r²SCAN+rVV10 gives pyrite-type CdSe₂ (Pa3̄) a rigidity modulus of 23 GPa and a modulus of elasticity of 60 GPa.

r²SCAN gives cubic GdGa₁₅As₁₆ (I4̄3m) a rigidity modulus of 37 GPa and a modulus of elasticity of 94 GPa.